Relaxed structures from a DFT study of the etch step (*O)2SiCl2 + Cl2(g) → (*O)SiCl3 + *OCl (Cl2 breaking the Si-O back bond; once the site has reacted with 1 HCl) on amorphous SiO2 with 4.1 OH per nm²

They can include metastable forms, forms that only their symmetry keeps from distorting, and reference structures, such as a clean host or a free molecule. Many lattices were held, and may come from another functional. Learned potentials proposed many of the starting structures, and made any amorphous part.

A slab (4 Cl, 12 H, 59 O and 29 Si atoms), relaxed in r2SCAN+rVV10 with the first 34 atoms held:
104
Lattice="12.0481 0 0 -0.1842 12.0409 0 0 0 25" pbc="T T F"
H 6.495 8.504 6
H 1.397 2.37 6.221
H 5.891 4.253 6.189
H 11.44 11.547 6.235
O 0.269 11.591 6.618
O 0.771 2.226 6.933
O 8.161 3.645 7.092
H 10.633 4.226 7.212
Si 6.606 3.958 7.436
Si 6.571 8.685 7.449
Si 0.771 0.764 7.654
O 7.192 10.182 7.744
H 2.94 4.14 7.884
Si 9.444 3.98 8.027
O 5.941 2.668 8.148
O 7.549 7.546 8.092
O 5.076 8.57 8.086
O 2.237 0.405 8.21
O 6.488 5.182 8.481
O 9.145 0.083 8.704
O 11.695 0.874 8.784
O 9.067 5.368 8.81
O 3.884 10.753 8.875
O 9.703 2.679 8.951
Si 7.654 6.183 8.968
Si 7.948 10.878 9.001
Si 3.326 0.06 9.347
Si 10.2 1.178 9.301
Si 4.285 9.267 9.312
O 8.806 9.659 9.647
O 2.968 8.441 9.835
O 6.863 11.426 10.101
O 5.329 9.28 10.562
O 2.308 11.819 10.685
Si 2.936 4.268 9.35
O 2.953 5.864 9.499
Si 5.339 2.523 9.644
O 4.482 1.149 9.663
O 4.307 3.705 10.003
O 1.708 3.56 10.178
O 7.336 6.468 10.517
Si 2.855 7.024 10.593
O 6.567 2.677 10.686
O 10.254 1.032 10.907
Si 9.275 9.52 11.195
O 1.44 6.803 11.35
O 10.823 9.888 11.398
O 4.159 7.033 11.571
Si 1.274 3.246 11.722
Si 7.158 11.546 11.71
O 11.719 3.038 11.798
O 9.001 8.042 11.756
O 9.044 3.147 11.9
Si 7.69 7.11 11.947
Si 4.991 8.399 11.915
Si 10.362 2.186 12.048
Si 7.524 2.561 11.991
O 8.384 10.555 12.07
Si 2.058 0.261 12.158
O 7.756 0.978 12.162
O 2.05 1.899 12.257
O 0.364 11.778 12.313
O 6.434 7.99 12.495
O 1.674 4.531 12.651
Si 11.643 10.41 12.687
Si 1.206 6.091 12.795
O 5.985 11.176 12.769
O 4.037 9.242 12.904
O 8.016 5.999 13.045
O 0.602 9.223 13.101
O 6.868 3.246 13.302
O 11.732 6.17 13.348
O 2.807 11.596 13.276
O 10.379 1.489 13.502
H 5.926 3.122 13.477
O 2.051 7.049 13.818
O 10.648 10.87 13.89
Si 3.448 10.284 13.997
Si 1.302 8.415 14.337
H 7.945 9.663 14.316
Cl 3.743 2.631 14.448
Si 6.159 10.989 14.391
Si 10.752 0.314 14.559
Si 8.335 6.147 14.638
O 7.079 9.689 14.744
H 8.131 3.957 14.836
O 9.689 7.047 14.797
Si 11.243 6.613 14.866
O 2.385 9.467 14.922
O 4.665 10.763 14.951
O 7.004 0.257 15.093
O 0.15 0.592 15.231
O 8.676 4.666 15.208
H 6.93 7.764 15.301
O 0.12 7.892 15.317
O 7.12 6.825 15.445
O 9.585 0.257 15.671
H 0.292 1.393 15.739
O 11.458 5.397 15.911
H 10.687 4.816 15.981
Cl 4.872 2.899 16.074
Si 8.109 0.425 16.27
Cl 7.953 2.268 17.089
Cl 7.635 11.1 17.73

A slab (4 Cl, 12 H, 59 O and 29 Si atoms), relaxed in r2SCAN+rVV10 with the first 34 atoms held:
104
Lattice="12.0481 0 0 -0.1842 12.0409 0 0 0 25" pbc="T T F"
H 6.495 8.504 6
H 1.397 2.37 6.221
H 5.891 4.253 6.189
H 11.44 11.547 6.235
O 0.269 11.591 6.618
O 0.771 2.226 6.933
O 8.161 3.645 7.092
H 10.633 4.226 7.212
Si 6.606 3.958 7.436
Si 6.571 8.685 7.449
Si 0.771 0.764 7.654
O 7.192 10.182 7.744
H 2.94 4.14 7.884
Si 9.444 3.98 8.027
O 5.941 2.668 8.148
O 7.549 7.546 8.092
O 5.076 8.57 8.086
O 2.237 0.405 8.21
O 6.488 5.182 8.481
O 9.145 0.083 8.704
O 11.695 0.874 8.784
O 9.067 5.368 8.81
O 3.884 10.753 8.875
O 9.703 2.679 8.951
Si 7.654 6.183 8.968
Si 7.948 10.878 9.001
Si 3.326 0.06 9.347
Si 10.2 1.178 9.301
Si 4.285 9.267 9.312
O 8.806 9.659 9.647
O 2.968 8.441 9.835
O 6.863 11.426 10.101
O 5.329 9.28 10.562
O 2.308 11.819 10.685
Si 2.945 4.263 9.352
O 2.946 5.862 9.486
Si 5.347 2.522 9.646
O 4.482 1.152 9.666
O 4.324 3.714 10.003
O 1.732 3.549 10.191
O 7.34 6.477 10.521
Si 2.859 7.016 10.586
O 6.59 2.667 10.675
O 10.262 1.023 10.905
Si 9.271 9.53 11.197
O 1.454 6.788 11.36
O 10.817 9.906 11.399
O 4.181 7.011 11.544
Si 1.305 3.228 11.738
Si 7.146 11.551 11.706
O 11.745 3.029 11.799
O 9.002 8.053 11.758
O 9.069 3.139 11.874
Si 4.988 8.386 11.903
Si 10.388 2.182 12.04
Si 7.547 2.566 11.981
Si 7.687 7.126 11.951
O 8.372 10.566 12.067
Si 2.078 0.253 12.17
O 7.735 0.98 12.192
O 2.068 1.881 12.267
O 0.39 11.755 12.358
O 6.434 8.017 12.505
O 1.703 4.515 12.666
Si 11.632 10.401 12.701
O 5.946 11.18 12.743
Si 1.221 6.069 12.803
O 3.99 9.205 12.868
O 8.007 6.027 13.063
O 0.559 9.19 13.123
O 6.917 3.301 13.278
O 2.841 11.582 13.283
O 11.748 6.137 13.365
O 10.4 1.477 13.49
H 6.118 2.933 13.681
O 2.059 7.038 13.824
O 10.618 10.874 13.89
Si 3.438 10.237 13.98
Si 1.289 8.388 14.345
H 8.154 10.186 14.409
Si 6.105 11.101 14.373
Si 10.782 0.329 14.556
Si 8.312 6.216 14.656
H 8.069 4.038 14.758
O 9.709 7.043 14.804
O 7.286 10.098 14.828
Si 11.25 6.579 14.88
O 2.36 9.458 14.919
O 4.681 10.626 14.942
O 6.646 0.537 15.063
O 0.169 0.714 15.197
Cl 5.308 1.554 15.243
O 8.518 4.729 15.27
O 0.13 7.854 15.343
H 7.098 7.98 15.314
O 7.143 7.02 15.423
O 9.613 0.251 15.684
O 11.45 5.369 15.932
H 10.687 4.784 16.023
H 0.314 0.523 16.13
Si 9.266 0.546 17.225
Cl 8.435 2.37 17.418
Cl 7.849 11.174 17.956
Cl 11.005 0.504 18.3

A slab (4 Cl, 12 H, 59 O and 29 Si atoms), relaxed in r2SCAN+rVV10 with the first 34 atoms held:
104
Lattice="12.0481 0 0 -0.1842 12.0409 0 0 0 25" pbc="T T F"
H 6.495 8.504 6
H 1.397 2.37 6.221
H 5.891 4.253 6.189
H 11.44 11.547 6.235
O 0.269 11.591 6.618
O 0.771 2.226 6.933
O 8.161 3.645 7.092
H 10.633 4.226 7.212
Si 6.606 3.958 7.436
Si 6.571 8.685 7.449
Si 0.771 0.764 7.654
O 7.192 10.182 7.744
H 2.94 4.14 7.884
Si 9.444 3.98 8.027
O 5.941 2.668 8.148
O 7.549 7.546 8.092
O 5.076 8.57 8.086
O 2.237 0.405 8.21
O 6.488 5.182 8.481
O 9.145 0.083 8.704
O 11.695 0.874 8.784
O 9.067 5.368 8.81
O 3.884 10.753 8.875
O 9.703 2.679 8.951
Si 7.654 6.183 8.968
Si 7.948 10.878 9.001
Si 3.326 0.06 9.347
Si 10.2 1.178 9.301
Si 4.285 9.267 9.312
O 8.806 9.659 9.647
O 2.968 8.441 9.835
O 6.863 11.426 10.101
O 5.329 9.28 10.562
O 2.308 11.819 10.685
Si 2.95 4.268 9.349
O 2.973 5.866 9.498
Si 5.345 2.516 9.643
O 4.478 1.149 9.657
O 4.319 3.704 10.002
O 1.717 3.573 10.175
O 7.347 6.463 10.531
O 6.598 2.648 10.645
Si 2.86 7.022 10.589
O 10.261 1.043 10.906
Si 9.275 9.534 11.198
O 1.445 6.803 11.345
O 10.822 9.898 11.405
O 4.158 7.044 11.579
Si 1.274 3.256 11.715
Si 7.158 11.552 11.716
O 11.712 3.083 11.772
O 9.006 8.051 11.76
O 9.038 3.148 11.895
Si 4.979 8.413 11.917
Si 10.37 2.207 12.038
Si 7.511 2.562 11.979
Si 7.711 7.108 11.955
Si 2.042 0.272 12.142
O 8.388 10.57 12.058
O 7.744 0.982 12.184
O 2.011 1.898 12.248
O 0.351 11.79 12.321
O 6.436 7.994 12.507
O 1.698 4.531 12.652
Si 11.62 10.429 12.704
Si 1.22 6.084 12.786
O 5.984 11.146 12.763
O 4.051 9.255 12.93
O 8.042 6.037 13.094
O 0.581 9.233 13.107
O 6.704 3.259 13.185
O 2.77 11.606 13.277
O 11.747 6.134 13.355
O 10.436 1.514 13.489
O 2.043 7.057 13.818
H 7.243 3.637 13.914
O 10.645 10.907 13.91
H 6.87 8.92 13.953
Si 3.429 10.312 14.005
Si 1.288 8.427 14.332
Cl 4.465 2.804 14.417
Si 6.141 10.927 14.386
Si 10.8 0.365 14.572
Si 8.329 6.045 14.695
O 6.964 9.558 14.683
H 0.846 1.176 14.897
Si 11.348 6.51 14.911
O 2.372 9.474 14.922
O 4.623 10.849 14.945
O 8.3 4.448 15.019
O 9.763 6.738 14.983
O 7.096 0.101 15.116
O 0.141 0.687 15.332
O 0.113 7.883 15.314
Cl 2.805 2.556 15.525
O 7.19 6.797 15.548
O 9.662 0.355 15.715
H 7.23 7.754 15.68
H 8.347 4.106 15.919
O 11.703 5.302 15.928
H 0.563 5.172 16.21
Si 8.178 0.318 16.291
Cl 7.753 2.094 17.199
Cl 7.832 10.907 17.688

A slab (4 Cl, 12 H, 59 O and 29 Si atoms), relaxed in r2SCAN+rVV10 with the first 34 atoms held:
104
Lattice="12.0481 0 0 -0.1842 12.0409 0 0 0 25" pbc="T T F"
H 6.495 8.504 6
H 1.397 2.37 6.221
H 5.891 4.253 6.189
H 11.44 11.547 6.235
O 0.269 11.591 6.618
O 0.771 2.226 6.933
O 8.161 3.645 7.092
H 10.633 4.226 7.212
Si 6.606 3.958 7.436
Si 6.571 8.685 7.449
Si 0.771 0.764 7.654
O 7.192 10.182 7.744
H 2.94 4.14 7.884
Si 9.444 3.98 8.027
O 5.941 2.668 8.148
O 7.549 7.546 8.092
O 5.076 8.57 8.086
O 2.237 0.405 8.21
O 6.488 5.182 8.481
O 9.145 0.083 8.704
O 11.695 0.874 8.784
O 9.067 5.368 8.81
O 3.884 10.753 8.875
O 9.703 2.679 8.951
Si 7.654 6.183 8.968
Si 7.948 10.878 9.001
Si 3.326 0.06 9.347
Si 10.2 1.178 9.301
Si 4.285 9.267 9.312
O 8.806 9.659 9.647
O 2.968 8.441 9.835
O 6.863 11.426 10.101
O 5.329 9.28 10.562
O 2.308 11.819 10.685
Si 2.95 4.269 9.348
O 2.971 5.868 9.486
Si 5.345 2.517 9.645
O 4.481 1.148 9.657
O 4.319 3.706 10.001
O 1.716 3.58 10.174
O 7.355 6.465 10.525
Si 2.862 7.019 10.583
O 6.594 2.644 10.658
O 10.268 1.038 10.907
Si 9.262 9.531 11.199
O 1.444 6.799 11.338
O 10.799 9.93 11.408
O 4.162 7.03 11.567
Si 1.289 3.248 11.717
Si 7.143 11.564 11.71
O 11.727 3.068 11.782
O 9.008 8.052 11.768
O 9.054 3.15 11.887
Si 4.991 8.396 11.913
Si 10.379 2.205 12.036
Si 7.525 2.566 11.982
Si 7.699 7.112 11.952
O 8.343 10.539 12.082
Si 2.06 0.272 12.154
O 7.776 0.981 12.173
O 2.042 1.895 12.223
O 0.368 11.784 12.342
O 6.437 7.988 12.494
O 1.701 4.529 12.653
Si 11.621 10.434 12.702
Si 1.219 6.079 12.776
O 5.954 11.208 12.759
O 4.034 9.234 12.905
O 8.049 6.026 13.071
O 0.558 9.219 13.1
O 6.74 3.252 13.204
O 11.745 6.129 13.347
O 2.804 11.595 13.276
O 10.425 1.511 13.493
O 2.04 7.052 13.811
H 7.272 3.655 13.922
O 10.633 10.893 13.916
Si 3.436 10.281 13.988
H 7.837 9.672 14.06
Si 1.277 8.413 14.32
Cl 4.456 2.794 14.414
Si 6.127 11.012 14.378
Si 10.729 0.354 14.569
Si 8.296 6.117 14.675
O 7.103 9.737 14.687
Si 11.308 6.52 14.888
O 9.734 6.824 14.945
O 2.352 9.474 14.909
O 4.646 10.746 14.956
O 6.945 0.272 15.113
O 8.273 4.538 15.071
O 0.073 0.757 15.297
O 0.104 7.873 15.307
H 7.051 7.871 15.348
Cl 2.723 2.457 15.371
O 7.148 6.913 15.468
O 9.533 0.31 15.657
O 11.585 5.298 15.913
H 0.416 0.178 15.982
H 8.352 4.228 15.979
H 0.414 4.911 15.973
Si 8.062 0.412 16.272
Cl 7.799 2.206 17.196
Cl 7.647 11.032 17.694

A slab (4 Cl, 12 H, 59 O and 29 Si atoms), relaxed in r2SCAN+rVV10 with the first 34 atoms held:
104
Lattice="12.0481 0 0 -0.1842 12.0409 0 0 0 25" pbc="T T F"
H 6.495 8.504 6
H 1.397 2.37 6.221
H 5.891 4.253 6.189
H 11.44 11.547 6.235
O 0.269 11.591 6.618
O 0.771 2.226 6.933
O 8.161 3.645 7.092
H 10.633 4.226 7.212
Si 6.606 3.958 7.436
Si 6.571 8.685 7.449
Si 0.771 0.764 7.654
O 7.192 10.182 7.744
H 2.94 4.14 7.884
Si 9.444 3.98 8.027
O 5.941 2.668 8.148
O 7.549 7.546 8.092
O 5.076 8.57 8.086
O 2.237 0.405 8.21
O 6.488 5.182 8.481
O 9.145 0.083 8.704
O 11.695 0.874 8.784
O 9.067 5.368 8.81
O 3.884 10.753 8.875
O 9.703 2.679 8.951
Si 7.654 6.183 8.968
Si 7.948 10.878 9.001
Si 3.326 0.06 9.347
Si 10.2 1.178 9.301
Si 4.285 9.267 9.312
O 8.806 9.659 9.647
O 2.968 8.441 9.835
O 6.863 11.426 10.101
O 5.329 9.28 10.562
O 2.308 11.819 10.685
Si 2.951 4.268 9.349
O 2.981 5.868 9.492
Si 5.347 2.514 9.644
O 4.48 1.146 9.655
O 4.316 3.699 10.002
O 1.711 3.59 10.178
O 7.348 6.463 10.532
O 6.605 2.644 10.639
Si 2.863 7.021 10.585
O 10.259 1.043 10.906
Si 9.273 9.534 11.197
O 1.448 6.799 11.342
O 10.822 9.892 11.402
O 4.159 7.043 11.578
Si 1.275 3.257 11.718
Si 7.162 11.559 11.714
O 11.713 3.077 11.779
O 9.003 8.052 11.763
O 9.035 3.149 11.899
Si 4.98 8.41 11.915
Si 10.364 2.21 12.035
Si 7.5 2.571 11.99
Si 7.711 7.105 11.956
Si 2.04 0.282 12.142
O 8.395 10.577 12.059
O 7.744 0.986 12.188
O 2.029 1.905 12.232
O 0.348 11.793 12.295
O 6.437 7.993 12.507
O 1.693 4.532 12.661
Si 11.636 10.428 12.685
Si 1.222 6.086 12.783
O 5.991 11.142 12.763
O 4.056 9.248 12.937
O 8.039 6.039 13.1
O 0.603 9.236 13.085
O 6.673 3.256 13.175
O 2.771 11.599 13.264
O 11.749 6.144 13.356
O 10.421 1.508 13.487
O 2.048 7.058 13.817
H 7.184 3.618 13.921
H 6.862 8.909 13.939
O 10.679 10.893 13.919
Si 3.433 10.317 13.996
Si 1.295 8.431 14.318
Si 6.144 10.916 14.382
Si 10.803 0.361 14.547
Si 8.331 6.063 14.699
O 6.952 9.538 14.68
Si 11.334 6.535 14.901
O 2.368 9.486 14.921
O 4.625 10.854 14.943
O 8.333 4.473 15.047
O 9.754 6.794 14.971
O 7.12 0.073 15.122
O 0.192 0.789 15.18
O 0.112 7.904 15.3
Cl 2.743 2.088 15.626
O 7.186 6.805 15.554
H 7.197 7.768 15.648
O 9.692 0.336 15.724
H 0.552 0.253 15.892
O 11.648 5.329 15.935
H 8.449 4.162 15.95
Cl 4.663 2.33 16.123
H 0.499 5.014 16.053
Si 8.202 0.289 16.29
Cl 7.782 2.07 17.201
Cl 7.876 10.883 17.695

A slab (4 Cl, 12 H, 59 O and 29 Si atoms), relaxed in r2SCAN+rVV10 with the first 34 atoms held:
104
Lattice="12.0481 0 0 -0.1842 12.0409 0 0 0 25" pbc="T T F"
H 6.495 8.504 6
H 1.397 2.37 6.221
H 5.891 4.253 6.189
H 11.44 11.547 6.235
O 0.269 11.591 6.618
O 0.771 2.226 6.933
O 8.161 3.645 7.092
H 10.633 4.226 7.212
Si 6.606 3.958 7.436
Si 6.571 8.685 7.449
Si 0.771 0.764 7.654
O 7.192 10.182 7.744
H 2.94 4.14 7.884
Si 9.444 3.98 8.027
O 5.941 2.668 8.148
O 7.549 7.546 8.092
O 5.076 8.57 8.086
O 2.237 0.405 8.21
O 6.488 5.182 8.481
O 9.145 0.083 8.704
O 11.695 0.874 8.784
O 9.067 5.368 8.81
O 3.884 10.753 8.875
O 9.703 2.679 8.951
Si 7.654 6.183 8.968
Si 7.948 10.878 9.001
Si 3.326 0.06 9.347
Si 10.2 1.178 9.301
Si 4.285 9.267 9.312
O 8.806 9.659 9.647
O 2.968 8.441 9.835
O 6.863 11.426 10.101
O 5.329 9.28 10.562
O 2.308 11.819 10.685
Si 2.938 4.27 9.35
O 2.949 5.867 9.496
Si 5.34 2.524 9.645
O 4.481 1.151 9.661
O 4.313 3.711 9.999
O 1.715 3.565 10.181
O 7.336 6.468 10.519
Si 2.85 7.023 10.592
O 6.566 2.672 10.692
O 10.261 1.029 10.905
Si 9.278 9.524 11.195
O 1.437 6.813 11.353
O 10.819 9.911 11.41
O 4.158 7.029 11.567
Si 1.283 3.251 11.728
O 9.004 8.044 11.748
Si 7.156 11.539 11.707
O 11.725 3.045 11.786
O 9.05 3.142 11.879
Si 7.688 7.119 11.943
Si 4.985 8.397 11.912
Si 10.374 2.192 12.037
Si 7.533 2.551 11.989
O 8.378 10.547 12.075
Si 2.066 0.277 12.158
O 7.758 0.968 12.161
O 2.058 1.907 12.253
O 0.374 11.792 12.344
O 6.43 7.995 12.494
O 1.667 4.543 12.651
Si 11.632 10.433 12.705
Si 1.203 6.1 12.799
O 5.979 11.153 12.756
O 4.023 9.239 12.896
O 8.015 6.021 13.055
O 0.586 9.238 13.113
O 6.913 3.227 13.318
O 2.825 11.615 13.279
O 11.731 6.187 13.362
O 10.393 1.497 13.491
H 5.983 3.103 13.553
O 2.05 7.065 13.818
O 10.633 10.894 13.91
Si 3.45 10.289 13.988
Si 1.301 8.429 14.337
H 7.973 9.684 14.33
Si 6.161 10.97 14.375
Si 10.734 0.351 14.573
Si 8.354 6.182 14.638
O 7.098 9.683 14.743
Cl 4.033 3.579 14.771
H 8.148 3.998 14.829
O 9.698 7.088 14.798
Si 11.249 6.636 14.88
O 2.377 9.49 14.922
O 4.674 10.738 14.947
O 7 0.249 15.044
O 8.679 4.709 15.22
Cl 5.189 5.178 15.181
O 0.095 0.774 15.25
H 6.97 7.841 15.283
O 0.127 7.914 15.331
O 7.145 6.899 15.451
O 9.562 0.288 15.686
O 11.466 5.442 15.943
H 10.742 4.803 15.985
H 0.33 0.42 16.11
Si 8.068 0.478 16.241
Cl 7.79 2.339 16.962
Cl 7.585 11.193 17.741

A slab (4 Cl, 12 H, 59 O and 29 Si atoms), relaxed in r2SCAN+rVV10 with the first 34 atoms held:
104
Lattice="12.0481 0 0 -0.1842 12.0409 0 0 0 25" pbc="T T F"
H 6.495 8.504 6
H 1.397 2.37 6.221
H 5.891 4.253 6.189
H 11.44 11.547 6.235
O 0.269 11.591 6.618
O 0.771 2.226 6.933
O 8.161 3.645 7.092
H 10.633 4.226 7.212
Si 6.606 3.958 7.436
Si 6.571 8.685 7.449
Si 0.771 0.764 7.654
O 7.192 10.182 7.744
H 2.94 4.14 7.884
Si 9.444 3.98 8.027
O 5.941 2.668 8.148
O 7.549 7.546 8.092
O 5.076 8.57 8.086
O 2.237 0.405 8.21
O 6.488 5.182 8.481
O 9.145 0.083 8.704
O 11.695 0.874 8.784
O 9.067 5.368 8.81
O 3.884 10.753 8.875
O 9.703 2.679 8.951
Si 7.654 6.183 8.968
Si 7.948 10.878 9.001
Si 3.326 0.06 9.347
Si 10.2 1.178 9.301
Si 4.285 9.267 9.312
O 8.806 9.659 9.647
O 2.968 8.441 9.835
O 6.863 11.426 10.101
O 5.329 9.28 10.562
O 2.308 11.819 10.685
Si 2.951 4.259 9.352
O 2.955 5.86 9.484
Si 5.353 2.516 9.647
O 4.479 1.15 9.66
O 4.325 3.705 10.003
O 1.726 3.559 10.191
O 7.357 6.482 10.526
O 6.617 2.643 10.637
Si 2.867 7.014 10.58
O 10.26 1.026 10.905
Si 9.276 9.543 11.194
O 1.459 6.784 11.353
O 10.835 9.896 11.363
O 4.18 7.014 11.547
Si 1.294 3.226 11.733
Si 7.161 11.564 11.714
O 11.734 3.026 11.808
O 9.007 8.071 11.771
O 9.059 3.135 11.919
Si 4.989 8.39 11.903
Si 10.373 2.177 12.046
Si 7.512 2.581 11.992
Si 7.695 7.14 11.954
O 8.41 10.601 12.058
Si 2.077 0.263 12.16
O 7.739 0.993 12.197
O 2.059 1.885 12.264
O 0.388 11.759 12.334
O 6.432 8.014 12.507
Si 11.672 10.376 12.649
O 1.695 4.508 12.671
Si 1.218 6.059 12.785
O 5.987 11.169 12.775
O 3.98 9.211 12.859
O 0.627 9.171 13.025
O 8.034 6.057 13.082
O 6.693 3.294 13.163
O 11.739 6.123 13.347
O 2.824 11.594 13.286
O 10.419 1.439 13.488
O 2.043 7.013 13.836
H 7.182 3.734 13.883
O 10.705 10.802 13.893
Si 3.431 10.247 13.967
Si 1.286 8.394 14.298
Si 6.097 11.136 14.409
Si 10.811 0.271 14.513
Si 8.246 6.212 14.685
Si 11.296 6.537 14.882
O 9.726 6.83 14.949
O 2.34 9.464 14.901
O 7.208 10.066 14.922
H 8.132 10.342 14.886
O 4.653 10.646 14.935
O 6.554 0.568 15.046
O 8.097 4.664 15.158
O 0.136 0.702 15.251
O 0.084 7.904 15.272
H 7.145 8.092 15.289
O 7.153 7.131 15.425
O 9.507 0.22 15.556
Cl 4.762 2.833 15.808
H 0.515 0.113 15.908
O 11.596 5.345 15.936
H 8.058 4.409 16.084
H 0.451 5.057 16.089
Si 6.08 1.402 16.34
Cl 9.643 11.287 16.904
Cl 7.692 2.27 17.228
Cl 5.24 0.188 17.728

A slab (4 Cl, 12 H, 59 O and 29 Si atoms), relaxed in r2SCAN+rVV10 with the first 34 atoms held:
104
Lattice="12.0481 0 0 -0.1842 12.0409 0 0 0 25" pbc="T T F"
H 6.495 8.504 6
H 1.397 2.37 6.221
H 5.891 4.253 6.189
H 11.44 11.547 6.235
O 0.269 11.591 6.618
O 0.771 2.226 6.933
O 8.161 3.645 7.092
H 10.633 4.226 7.212
Si 6.606 3.958 7.436
Si 6.571 8.685 7.449
Si 0.771 0.764 7.654
O 7.192 10.182 7.744
H 2.94 4.14 7.884
Si 9.444 3.98 8.027
O 5.941 2.668 8.148
O 7.549 7.546 8.092
O 5.076 8.57 8.086
O 2.237 0.405 8.21
O 6.488 5.182 8.481
O 9.145 0.083 8.704
O 11.695 0.874 8.784
O 9.067 5.368 8.81
O 3.884 10.753 8.875
O 9.703 2.679 8.951
Si 7.654 6.183 8.968
Si 7.948 10.878 9.001
Si 3.326 0.06 9.347
Si 10.2 1.178 9.301
Si 4.285 9.267 9.312
O 8.806 9.659 9.647
O 2.968 8.441 9.835
O 6.863 11.426 10.101
O 5.329 9.28 10.562
O 2.308 11.819 10.685
Si 2.955 4.259 9.348
O 2.959 5.86 9.472
Si 5.352 2.516 9.648
O 4.477 1.152 9.659
O 4.328 3.709 10.002
O 1.733 3.555 10.187
O 7.334 6.477 10.523
Si 2.876 7.01 10.571
O 6.6 2.641 10.663
O 10.268 1.031 10.905
Si 9.255 9.53 11.203
O 1.469 6.777 11.345
O 10.81 9.885 11.402
O 4.19 7.008 11.535
Si 1.296 3.223 11.726
Si 7.145 11.559 11.719
O 11.733 3.05 11.791
O 8.994 8.048 11.756
O 9.057 3.14 11.903
Si 4.987 8.388 11.902
Si 10.377 2.193 12.034
Si 7.517 2.571 12
Si 7.677 7.13 11.952
O 8.375 10.575 12.062
Si 2.063 0.249 12.157
O 7.759 0.985 12.202
O 2.037 1.872 12.263
O 0.377 11.739 12.332
O 6.428 8.018 12.517
O 1.712 4.498 12.667
Si 11.652 10.369 12.681
Si 1.248 6.053 12.778
O 5.941 11.209 12.761
O 3.971 9.197 12.856
O 7.997 6.034 13.073
O 0.585 9.152 13.082
O 6.729 3.286 13.2
O 11.77 6.115 13.342
O 2.803 11.563 13.272
O 10.43 1.478 13.486
O 2.075 7.01 13.819
H 7.266 3.623 13.934
O 10.709 10.839 13.93
Si 3.427 10.234 13.966
Si 1.308 8.37 14.318
Si 6.029 11.289 14.402
Si 10.821 0.313 14.516
Si 8.33 6.207 14.654
Si 11.27 6.57 14.839
O 9.735 7.017 14.805
O 2.35 9.449 14.912
O 4.641 10.648 14.931
O 6.236 0.787 14.951
O 7.248 10.414 14.987
O 0.127 0.808 15.248
O 8.472 4.682 15.198
H 8.064 10.878 15.24
O 0.149 7.833 15.324
H 7.082 7.937 15.332
Cl 3.466 1.847 15.476
O 7.17 6.984 15.459
O 9.574 0.077 15.605
H 9.293 4.461 15.656
H 0.534 0.252 15.918
O 11.327 5.309 15.871
H 0.102 4.834 16.009
Si 5.367 1.511 16.107
Cl 9.113 1.455 16.465
Cl 6.164 3.291 16.607
Cl 5.318 0.343 17.767

A slab (4 Cl, 12 H, 59 O and 29 Si atoms), relaxed in r2SCAN+rVV10 with the first 34 atoms held:
104
Lattice="12.0481 0 0 -0.1842 12.0409 0 0 0 25" pbc="T T F"
H 6.495 8.504 6
H 1.397 2.37 6.221
H 5.891 4.253 6.189
H 11.44 11.547 6.235
O 0.269 11.591 6.618
O 0.771 2.226 6.933
O 8.161 3.645 7.092
H 10.633 4.226 7.212
Si 6.606 3.958 7.436
Si 6.571 8.685 7.449
Si 0.771 0.764 7.654
O 7.192 10.182 7.744
H 2.94 4.14 7.884
Si 9.444 3.98 8.027
O 5.941 2.668 8.148
O 7.549 7.546 8.092
O 5.076 8.57 8.086
O 2.237 0.405 8.21
O 6.488 5.182 8.481
O 9.145 0.083 8.704
O 11.695 0.874 8.784
O 9.067 5.368 8.81
O 3.884 10.753 8.875
O 9.703 2.679 8.951
Si 7.654 6.183 8.968
Si 7.948 10.878 9.001
Si 3.326 0.06 9.347
Si 10.2 1.178 9.301
Si 4.285 9.267 9.312
O 8.806 9.659 9.647
O 2.968 8.441 9.835
O 6.863 11.426 10.101
O 5.329 9.28 10.562
O 2.308 11.819 10.685
Si 2.956 4.263 9.343
O 2.961 5.863 9.467
Si 5.35 2.516 9.649
O 4.476 1.153 9.658
O 4.326 3.71 10.001
O 1.726 3.561 10.167
O 7.326 6.477 10.523
Si 2.872 7.011 10.569
O 6.588 2.639 10.676
O 10.271 1.027 10.904
Si 9.232 9.529 11.21
O 1.46 6.78 11.333
O 10.783 9.893 11.422
O 4.183 7.005 11.536
Si 1.283 3.229 11.702
Si 7.127 11.564 11.72
O 11.72 3.071 11.763
O 8.978 8.043 11.761
O 9.059 3.145 11.88
Si 4.973 8.391 11.901
Si 10.378 2.202 12.019
Si 7.525 2.569 12
Si 7.66 7.128 11.956
O 8.334 10.555 12.073
Si 2.058 0.25 12.156
O 7.771 0.983 12.204
O 2.009 1.872 12.233
O 0.378 11.726 12.325
O 6.41 8.015 12.526
O 1.703 4.5 12.648
Si 11.64 10.37 12.692
O 5.891 11.256 12.735
Si 1.235 6.054 12.764
O 3.934 9.207 12.827
O 7.981 6.03 13.076
O 0.56 9.142 13.087
O 6.78 3.288 13.224
O 11.756 6.111 13.326
O 2.797 11.59 13.296
O 10.443 1.501 13.477
O 2.061 7.004 13.812
H 7.357 3.638 13.925
O 10.721 10.864 13.949
Si 3.411 10.231 13.96
Si 1.29 8.36 14.318
Si 5.947 11.402 14.378
Si 10.852 0.347 14.513
Cl 3.803 2.993 14.565
Si 8.32 6.162 14.658
O 5.965 0.914 14.844
Si 11.264 6.543 14.833
O 9.723 6.974 14.822
O 2.333 9.443 14.904
O 4.643 10.61 14.911
O 7.229 10.679 15.008
O 0.174 0.85 15.21
O 8.464 4.626 15.174
H 8.058 11.152 15.197
O 0.136 7.81 15.322
H 7.015 7.842 15.364
O 7.155 6.898 15.493
O 9.624 0.133 15.626
H 9.302 4.386 15.59
Si 5.027 1.884 15.721
O 11.34 5.266 15.842
H 0.606 0.306 15.873
H 0.113 4.778 15.945
Cl 8.976 1.54 16.301
Cl 6.156 3.135 16.84
Cl 3.861 0.802 16.996
